DFT results

compound & symmetry & functional & maximum spin magnetic moment on a single atom [μB] \\
\hline
intermetallic Li3CeBi2 & P-3m1, no. 164 & DFT (PBEsol) & 0.949 \\